Computed values

the reaction CH3CH* → CH3C* + H* on Al-terminated NiAl(100)
functional: optB88-vdW//rev-vdW-DF2
remark: not checked against measurements
reaction energy (each species adsorbed separately): 0.04 eV

unmodified GaN (10-10) surface, ordered monolayer of the carboxylic acid C7H5F9O2 (R-COOH → RCOO* + H*, R = 1H,1H,2H,2H-perfluorohexyl, H* on a surface anion), packing density 2.43 molecules/nm², 2 per supercell
functional: rev-vdW-DF2
remark: not checked against measurements
reaction energy per molecule (from the uncoated surface and the gas, negative if favourable): -3.87 eV
reaction energy per area (from the uncoated surface and the gas, negative if favourable): -9.4 eV/nm²

clean rutile SnO₂(110), band of the antisymmetric Sn-O stretch of O bonded to Hf and three Sn (the higher in wavenumber of 2 such; one mode per cell) at the reacting site after the step HfCl4 → HfCl3* + Cl*, cell covering 1.3 square nanometres
functional: r2SCAN+rVV10
remark: such values missed their lab check in r2SCAN+rVV10; the product may have lower forms; less sure, as it couples to atoms that were held
harmonic wavenumber: 602 cm-1

OH-terminated anatase TiO₂(001) (4.7 terminal OH nm⁻²), Ti atom (in C8H19O3Ti; bonded to 3 O, and to 2 O of the surface) of the adsorbed product of the step O-Ti(OtBu)3* + H2O → O-Ti(OH)(OtBu)2* + tBuOH (earlier: Ti(OtBu)4 binds at O-H and loses OtBu as tBuOH), adsorption density 0.78 nm⁻²
functional: r2SCAN ΔSCF on r2SCAN+rVV10 geometries
remark: not checked against measurements; the real surface's full reconstruction is left out; the product may have lower forms; less sure for a transition metal in a compound
core-level Ti 2p3/2 binding-energy shift (relative to Ti bonded to 4 O in gaseous Ti(OtBu)4): 0.76 eV
initial-state part of the Ti 2p3/2 shift (relative to Ti bonded to 4 O in gaseous Ti(OtBu)4): 1.81 eV
final-state (screening) part of the Ti 2p3/2 shift (relative to Ti bonded to 4 O in gaseous Ti(OtBu)4): -1.05 eV

gaseous CoCp(NCMe), name: (acetonitrile)(cyclopentadienyl)cobalt
functional: r2SCAN-D4//ωB97X-D3(BJ)
remark: the singlet is spin-contaminated, so the true gap may differ much; a ground state's spin is unsure
electronic energy of the singlet relative to the triplet: 0.26 eV

cubic Ag (No. 225), Ag vacancy (Va_Ag) diffusion, host-atom diffusion
functional: PBEsol on r2SCAN geometries
activation energy of diffusion with equilibrium vacancies: 1.70 eV

orthorhombic (Pca2_1) Hf₀.₅Zr₀.₅O₂(001) ferroelectric capacitor with Ti-terminated TiN(111) electrodes at zero bias, 8 cation planes thick, ordered alloy, rock-salt TiN strained to fit the film, abrupt single-domain model, polarization counted from cubic fluorite, with 1/2 O removed for each outermost cation at its top interface, at the bottom electrode
functional: TASK on r2SCAN+rVV10 geometries
remark: the same calculation in r2SCAN+rVV10 missed its lab check; includes any change in the interface's bonding
change in the electron barrier on polarization switching (pointing away from the electrode minus toward it): 0.66 eV

initially bare Si(100), with buckled dimers (p(2×2)), then modified (added HF: 1.7 per nm²), recoil ejection of SiF from the surface, kick along the outward normal to the group SiF as a whole, which has 3 Si-Si bonds to the surface and whose Si lies 1.50 Å below the highest atom, 1.18 nm² cell at 0 K
functional: r2SCAN molecular dynamics
remark: this method missed its lab check on differences between elements' cohesive energies; a weaker kick sends it skimming sideways, and might free it in the end; the threshold for a recoil of one of its atoms alone could be quite different
threshold recoil energy: 8.23 eV
ratio of the threshold recoil energy to the frozen-atom removal energy: 1.31

Pca2_1 Hf₀.₅Zr₀.₅O₂(111) ferroelectric capacitor with Rh(111) electrodes under short-circuit boundary conditions, 6 cation planes thick, ordered alloy, fcc Rh strained to fit the film, abrupt single-domain model, polarization counted from cubic fluorite, with 1/2 O removed for each outermost cation at its top interface, at the top electrode
functional: PBEsol with a finer k-mesh on r2SCAN+rVV10 geometries
remark: the same calculation in r2SCAN+rVV10 missed its lab check; includes any change in the interface's bonding
change in the electron barrier on polarization switching (pointing away from the electrode minus toward it): -0.09 eV

a-InGaZnO (In:Ga:Zn = 1:3:6), O atom (neighbours Ga at 1.85 Å (which has 5 O), Zn at 1.93 Å (4 O), Ga at 1.96 Å (5 O)), defect-free, melt-quenched sample 5, broadened by 1 eV, energy scale aligned to the experimental peak of ZnO
functional: r2SCAN with half a core hole
remark: not checked against measurements; a learned potential made the glass
peak cross-section of the O K-edge absorption (1st of 3 peaks): 0.94 Mb
peak cross-section of the O K-edge absorption (2nd of 3 peaks): 1.06 Mb
peak cross-section of the O K-edge absorption (3rd of 3 peaks): 0.46 Mb

gaseous Co(CO)(NO)(NCMe), name: (acetonitrile)(carbonyl)(nitrosyl)cobalt
functional: PBE0-D3(BJ)//ωB97X-D3(BJ)
remark: not checked against measurements
anion vertical detachment energy (the anion is rearranged): 1.97 eV

the gas-phase ligand exchange RuF5 + GeH4 → RuHF4 + GeH3F
functional: ωB97M-V//ωB97X-D3(BJ)
remark: not checked against measurements
activation enthalpy at 298 K (from separated reactants, quartet path): -43.5 kJ/mol

P21/c monoclinic ZrO₂ with cation-site Y (6.25%) and anion-site Cl (3.12%), fully relaxed Zr₃₀Y₂O₆₂Cl₂ supercell, one special quasi-random structure
functional: r2SCAN+rVV10
effective coordination number of Cl: 3.6
mean bond length of Cl: 2.610 Å

TaCl₄F + HF → TaCl₃F₂ + HCl (gas-phase protonolysis)
functional: PW6B95-D3(BJ)//ωB97X-D3(BJ)
remark: the same calculation in ωB97M-V missed its lab check on transition metals' reaction enthalpies
reaction enthalpy at 298 K: -33.4 kJ/mol

fluorinated monoclinic ZrO2(-111), with 18.0 F per nm², reaction Zr(CO)* + 4 F* → Zr vacancy + ZrF4(CO)(g) at a top Zr atom (originally bonded to 6 F; already out on the surface, 6.4 Å from its lattice site), in a rebuilt form of the surface, 1.33 nm² cell
functional: rev-vdW-DF2//r2SCAN+rVV10
remark: not checked against measurements; a state may be metastable; the surface has many rebuilt forms, and lower ones may exist; the surface is metastable, as it has a lower form
desorption energy of the etch product: 2.16 eV

a-InGaZnO (In:Ga:Zn = 3:2:1), O atom (of a hydroxyl; neighbours In at 2.12 Å (which has 6 O), In at 2.26 Å (6 O); H at 0.976 Å; 0.98 Å from the defect) at interstitial H (charge +1; as a hydroxyl; nearest metals Ga at 2.5 Å, In at 2.6 Å, In at 2.7 Å, In at 2.8 Å and In at 2.8 Å)
functional: LAK on r2SCAN geometries
remark: such values missed their lab check; a learned potential made the glass
quadrupole coupling C_Q of ¹⁷O: -6.09 MHz
field-gradient asymmetry η: 0.32